Computed values

According to transition-state theory on optB88-vdW//r²SCAN+rVV10, the reaction [C2H3O2]* + Hf(OtBu)4 → OtBu* + [C2H3O2]Hf(OtBu)3* (Hf(OtBu)4 = tetrakis(tert-butoxo)hafnium) at a full inhibitor layer of acetic acid (bound by AcOH → C2H3O2* + ½ H2; 7.4 per nm²), less one molecule per cell, on clean W(110) surface (surface cell area 1.48 nm², p = 10 Pa) (remark: not checked against measurements; from a constrained structure, not a true saddle; the final products' energy is unknown; with estimated vibrations) has a common logarithm of the net per-site reaction rate in s⁻¹ at 150 °C, competition from other reactions ignored of -74.2, a common logarithm of the net per-site reaction rate in s⁻¹ at 250 °C, competition from other reactions ignored of -61.4 and a common logarithm of the net per-site reaction rate in s⁻¹ at 350 °C, competition from other reactions ignored of -52.7.